| Compound | Space group | System | Functional | Remark | Result |
|---|---|---|---|---|---|
| monolayer SnGeSSe in the SnS structure (Ge, Se above, Sn, S below) | - | uniform polarization reversal at fixed lattice | r2SCAN+rVV10 | not checked against measurements | switching energy barrier 253.68 meV per 4-atom cell |
| organosilicate glass (SiCOH) with 25% of its bridges as Si-CH2-Si (Si32C16O48H32 model) | - | reaction Si-C + CH3OH → Si-OCH3 + H-C of one molecule with one Si-C bond, scission of a representative 1.86 Å bond, with 2 O and 2 C around the attacked silicon and 2 H and 2 Si around the leaving carbon, whose other bonds lie 108°, 110° and 118° from it | PBE0-D3(BJ) on r2SCAN+rVV10 geometries | the same calculation in r2SCAN+rVV10 missed its lab check on reaction energies; the glass is a bond-switching model | product-state energy with the free molecule plus empty glass as the zero of energy (negative = more stable) -0.35 eV |
| amorphous In-Ga-Zn oxide (In:Ga:Zn = 2:1:2) | - | In atom (neighbours O at 2.11, 2.13, 2.18, 2.20 and 2.24 Å; H at 1.90 Å; nearest metal Zn at 2.84 Å; 1.9 Å from the defect) at two interstitial H from a split H2 (charge 0; as one H on metal and a hydroxyl; the metals nearest to either H are In at 1.9 Å, Zn at 2.4 Å, Zn at 2.4 Å, Zn at 2.5 Å and Zn at 2.5 Å) | LAK ΔSCF on r2SCAN geometries | not checked against measurements; a learned potential made the glass | EB(In 3d) − ⟨EB(In 3d, defect-free film)⟩ -0.45 eV |
| clean Ru(0001) | - | C atom (bonded to H and C, and to 3 Ru of the surface) of intact adsorbed dicobalt hexacarbonyl tert-butylacetylene, coverage = 0.63/nm2 | r2SCAN ΔSCF on r2SCAN+rVV10 geometries | its lab check passed, but had no case like this; partly dissociated, with a bond stretched by over 18% | binding energy of the C 1s photoemission line (zero at the Fermi level, calibrated using one measured line) 283.98 eV |
| zinc-blende SiGe | F-43m | interstitial Co, an ordered alloy, charge 0, spin 3/2, about Td symmetry, nucleus: Ge with 4 Si at 2.40 Å, 4.81 Å from the atom with the most spin, mean of 4 alike | DFT-HSE06 | - | N↑ − N↓ in the atom's Voronoi cell 0.001 electrons; s-orbital spin population in the atom's PAW sphere 0.002 electrons; site-projected net spin of p character (PAW sphere) -0.001 electrons |
| zinc-blende ZnS | F-43m | As on Zn's site | DD-RSH-CAM | a charge may not be stable | lower limit of the stable charge states -2 e |
| monolayer GaSe-type InS on a polar monolayer of α-In2Se3-type In2S3 | - | 1×1 on 1×1 cells, the polar layer strained to fit, as the polar layer's dipole switches from away from GaSe-type InS to toward it | r2SCAN+rVV10 | not checked against measurements | change in total energy per unit area 0.51 meV/Å^2; Δ[φ(vacuum above) − φ(vacuum below)] 3.219 V; change in the mean electrostatic potential at GaSe-type InS's atoms relative to the polar layer's 1.583 V |
| monoclinic HfO2(010) film with Mo(110) top and bottom electrodes and 5.6 × 10¹⁴ cm⁻² of extra oxygen | - | Hf atom (bonded to 1 N at 2.03 Å and 5 O at 2.11 to 2.21 Å; bonded to the added N; 3.2 Å into the monoclinic HfO2(010) from the electrode's outer plane) at N on O's site (4.5 Å into the monoclinic HfO2(010) from the electrode's outer plane) in a stack | LAK ΔSCF on r2SCAN geometries | atoms' shifts narrowly missed their lab check; one small model of the interface; without the defect, a final state screened by an electron from the metal, up to 1 eV under the poorly screened one; the frozen core made Hf's shifts 21% too large in test molecules | ΔBE (Hf 4f, same atom, with defect minus without) -0.50 eV |
| the reaction Ir(EtCp)(cod)* → Ir(cyclo[CCH2CH2CHCHCH2CH2CH])(EtCp)* + H* on Ir(211) precovered with 7.7 CO per nm² | - | 1.82 nm² cell, cod: 1,5-cyclooctadiene | rev-vdW-DF2 | this method missed its lab check on clean surfaces' barriers; the barrier may be too high, as the path starts above the reactants' lowest state; any barrier to entering the layer is left out | apparent activation energy relative to the gas-phase reactant -0.05 eV |
| hexagonal gallium nitride | - | nitrogen-on-gallium antisite defect (N_Ga), charge -2, spin 1, about C1 symmetry, nucleus: N with 1 N at 1.27 Å and 1 Ga at 1.91 Å, part of the defect and with the most spin | r2SCAN on HSE06 geometries | the state is in doubt; the ground state is unsure | e²Qq/h (¹⁴N) -0.68 MHz; N↑ − N↓ in the atom's Voronoi cell 1.021 electrons |
| amorphous indium gallium zinc oxide with an atomic ratio of In:Ga:Zn = 1:4:1 | - | O atom (neighbours Ga at 1.82 Å (which has 4 O), Ga at 1.87 Å (5 O), Ga at 2.03 Å (5 O); 2.81 Å from the defect) at an O vacancy (charge 0; the missing O was bonded to 1 In and 2 Ga; nearest metals Ga at 1.8 Å, In at 1.8 Å, Ga at 2.6 Å, Ga at 3.3 Å and Ga at 3.3 Å) | HSE06 ΔSCF on r2SCAN geometries | not checked against measurements; a learned potential made the glass | EB(O 1s) − ⟨EB(O 1s, defect-free film)⟩ -0.29 eV |
| hafnon (hafnium silicate) | - | complex of silicon-site phosphorus and a vacant silicon site (P_Si–Va_Si), charge 0, spin 1/2, about C1 symmetry, nucleus: O with 1 Si at 1.63 Å and 2 Hf at 2.13 to 2.23 Å, 2.66 Å from the atom with the most spin | DFT-HSE06 | - | oxygen-17 hyperfine interaction tensor eigenvalue closest to zero -3.47 MHz; principal component of A(¹⁷O) with the second-largest magnitude -3.60 MHz; oxygen-17 hyperfine interaction tensor eigenvalue farthest from zero -13.2 MHz; A_iso^core(¹⁷O) 2.31 MHz |
| one adsorbed Sn atom on an Ta(110) substrate | - | - | DFT-PBEsol | the same calculation in r2SCAN+rVV10 missed its lab check on barriers | lowest hopping diffusion barrier 0.261 eV |
| 4H-silicon carbide | - | complex of carbon-site boron and carbon-site phosphorus (B_C–P_C), 4H polytype, charge +1, spin 1/2, on the quasi-cubic site of C and the quasi-cubic site of C, about C1 symmetry, nucleus: Si with 4 C at 1.88 to 1.90 Å, 4.76 Å from the atom with the most spin | DD-PBE0 on HSE06 geometries | - | N↑ − N↓ in the atom's Voronoi cell 0.014 electrons |
| the aqueous cleavage of the In-O bond of In(OH)2(H2O)-OZn(OH)(H2O)2 (a cluster model of an oxide of In, Ga, Zn or Sn, such as IGZO or ITO) by H3PO4 | - | 3 further explicit waters, etchant at 1 mol/L, a path on which the metal first binds the new group | LC-ωPBE-D3(BJ)/SMD//B3LYP-D4 | this method missed its lab check; the change with temperature is unreliable; the metal has fewer neighbors than in many solids, so may react far more easily than its film; the metal may hold too few waters; ωB97M-V's barriers on metals are below measured ones; forms with a further bridge, which can be much lower, were left out | log10 k (Eyring, per bond, k in s⁻¹, 80 °C, 1 M etchant) 8.1; log10 k (Eyring, per bond, k in s⁻¹, 160 °C, 1 M etchant) 9.0 |
| reaction RuCp2* → Ru(Cp)* + (Cp)* on Al-terminated RuAl(100) precovered with 3.1 CH3CH(CH2)CH3 per nm² | - | simulation cell of 1.61 nm² in the surface plane | r2SCAN+rVV10//rev-vdW-DF2 | the same calculation in rev-vdW-DF2 missed its lab check on clean surfaces' barriers; DFT didn't follow the whole path | ETS − EIS, with the adsorbed reactant as initial state 2.83 eV; apparent activation energy relative to the gas-phase reactant 2.11 eV |
| amorphous Ga-Zn-O with Ga:Zn = 5:1 | - | Zn atom (bonded to 3 O; 2.86 Å from the defect) at interstitial H (charge -1; as H on metal; nearest metals Ga at 1.6 Å, Ga at 2.6 Å, Ga at 2.7 Å, Ga at 2.8 Å and Zn at 2.9 Å) | DFT-r2SCAN | not checked against measurements; a learned potential made the glass; usually not the lowest form at this charge; without the cell's charged background, about 0.2 eV higher per unit of positive charge; with the core hole its sign may differ | initial-state Zn 1s core-level shift (CLS) from the mean Zn binding energy in the defect-free film 0.70 eV; initial-state Zn 1s core-level shift (CLS) from the same atom's binding energy in the pristine structure 0.23 eV |
| amorphous Ga2O3 | - | O atom (bonded to 3 Ga; 3.43 Å from the defect) at an O vacancy (charge +2; the missing O was bonded to 3 Ga; nearest metals Ga at 1.8 Å, Ga at 2.5 Å, Ga at 2.5 Å, Ga at 2.5 Å and Ga at 3.1 Å) | HSE06 on r2SCAN geometries | such values missed their lab check; a learned potential made the glass; includes a lasting rearrangement of the glass | oxygen-17 quadrupolar coupling C_Q 6.45 MHz |
| hexagonal lanthanum oxide | P-3m1 | complex of oxygen-site nitrogen and lanthanum-site silicon (N_O–Si_La), charge +2, on the O site with 4 La at 2.37 to 2.45 Å, atom: N with 1 O at 1.54 Å, 1 Si at 1.77 Å and 2 La at 2.61 to 2.66 Å, part of the defect | DFT-r2SCAN | - | net Bader charge on N in the ground state -1.23 e |
| YAG (Y3Al5O12) | Ia-3d | Ca on Y's site | DD-RSH-CAM | a lower state may be missing; the carriers may be the host's own; a charge may not be stable; the host's gap may be too wide; this method missed its lab check | (3+/+) CTL above the VBM 1.13 eV; (3+/+) CTL below the CBM 6.94 eV |
| α-AlF3(01-12) (CN = 5 site) | - | reaction Al(OiPr)2* + F* → Al vacancy + AlF(OiPr)2(g) at a top Al atom (originally bonded to 5 F), lateral cell area of 1.92 nm² | ωB97M-V//r2SCAN+rVV10 | not checked against measurements; a state may be metastable | E_des(etch product) 5.62 eV |
| (0001) face of alpha-quartz SiO2 bearing 9.7 geminal silanols per square nanometer | - | etch step (*O)SiF3 + HCl(g) + NH3(g) → *OH + NH3(g) + SiClF3(g) (HCl breaking the last Si-O back bond, with NH3 as the proton's relay; once the site has reacted with 1 HF), periodic slab with a lateral area of 1.44 nm² | HSE06-D3(BJ)//r2SCAN+rVV10 | r2SCAN+rVV10 missed its lab check on barriers; a barrierless path may exist; a higher saddle may lie on the way; a proton is already shared or passed in the adsorbed state; the saddle covers only a later part of the step | Ea (from the adsorbed state) 1.73 eV; overall energy barrier (largest increase from any state to a subsequent one, including desorption) 1.73 eV |
| outward diffusion of H at the N-terminated ε-TaN(10-11) surface | - | the most weakly bound atom of an adsorbed layer of 9.5 H atoms/nm² (8 per cell), with the others left on the surface, from its most stable site 2.15 to 4.3 Å deep to that up to 2.15 Å deep, no tunneling | rev-vdW-DF2 + harmonic transition-state theory | not checked against measurements | log₁₀[k(200 °C)/s⁻¹] -9.5; log₁₀[k(300 °C)/s⁻¹] -5.5; log₁₀[k(400 °C)/s⁻¹] -2.7 |
| clean Cu(111) | - | O atom (bonded to C; O-C 1.14 Å) of intact adsorbed Ni(CO)4, coverage = 1.14/nm2 | r2SCAN ΔSCF on r2SCAN+rVV10 geometries | not checked against measurements | O 1s BE shift, initial-state part (adsorbate-free surface WF added, reference: O bonded to C in gas-phase Ni(CO)4) 0.57 eV |
| SiO2/GaN(1-100) interface with a nearby nitrogen vacancy | - | depth 4.4 Å in GaN from interface 1, 4 Ga nearest neighbours | HISS | one site in one model; the same calculation in HSE06 missed its lab check | effective electron correlation energy, U_eff, of the defect in charge state +2 -0.02 eV; effective electron correlation energy, U_eff, of the defect in charge state +1 2.67 eV; effective electron correlation energy, U_eff, of the defect in charge state 0 0.15 eV |
| titanium disilicide | Fddd | interstitial vanadium diffusion, lattice parameters a < b < c | optB86b-vdW on r2SCAN geometries | not checked against measurements | Em (3D) 0.63 eV; formation energy of the highest transition state for V migration, referenced to bulk V 3.13 eV |
| carbon | Fd-3m | complex of a beryllium substitutional and the vacancy (Be_C–Va_C), charge -2, spin 1, about C3v symmetry, nucleus: C with 3 C at 1.51 to 1.53 Å and 1 Be at 1.73 Å, 2.96 Å from the atom with the most spin, mean of 3 alike | DD-PBE0 on HSE06 geometries | - | isotropic ¹³C hyperfine coupling constant 17.0 MHz; dipolar ¹³C hyperfine coupling constant T (A∥ = a_iso + 2T) 3.45 MHz; N↑ − N↓ in the atom's Voronoi cell 0.055 electrons |
| rutile germanium dioxide | P42/mnm | germanium-site lithium (Li_Ge) | DD-RSH-CAM | the host's gap may be too wide | (+/0) CTL above the VBM 1.71 eV; (+/0) CTL below the CBM 3.48 eV; (2−/3−) CTL above the VBM 2.70 eV; (2−/3−) CTL below the CBM 2.50 eV |
| CH3CH adsorbed on the (10-11) facet of Ni2Al3 with Al as the terminating layer | - | - | rev-vdW-DF2 | - | minimum adsorbate–surface C–Al distance 2.03 Å; longest C–H bond in the adsorbed species 1.11 Å; d_C–C of the adsorbed species 1.52 Å |
| bixbyite In2O3 | Ia-3 | Ge on In's site next to Zn on In's site, charge +1, spin 1/2, on the In site with 6 O at a mean 2.18 Å and the In site with 6 O at a mean 2.19 Å, about C1 symmetry, nucleus: Ge with 6 O at 1.89 to 1.98 Å, part of the defect, 5.23 Å from the atom with the most spin | DD-PBE0 on HSE06 geometries | a lower, rearranged state exists | N↑ − N↓ in the atom's Voronoi cell 0.000 electrons |
| gaseous Hf(OMe)4(OMe2) | - | name: (dimethyl ether)tetramethoxohafnium | binary-encounter-Bethe (BEB) theory on Hartree-Fock orbitals with an ωB97M-V threshold | not checked against measurements | 70 eV total electron ionisation (EI) cross-section 28.6 Å²; 100 eV total electron ionisation (EI) cross-section 28.6 Å²; 200 eV total electron ionisation (EI) cross-section 23.7 Å²; 500 eV total electron ionisation (EI) cross-section 14.3 Å²; 1000 eV total electron ionisation (EI) cross-section 8.79 Å² |
| amorphous In-Zn-O with In:Zn = 1:2 | - | In atom (bonded to 5 O; 3.20 Å from the defect) at an O vacancy holding two H (charge 0; as two H on metals; the missing O was bonded to 1 In and 3 Zn; nearest metals Zn at 1.8 Å, In at 1.8 Å, Zn at 2.2 Å, Zn at 2.7 Å and In at 3.2 Å) | HSE06 on r2SCAN geometries | such values missed their lab check, which had only other elements; a learned potential made the glass | ¹¹⁵In NMR quadrupolar coupling parameter C_Q 286 MHz |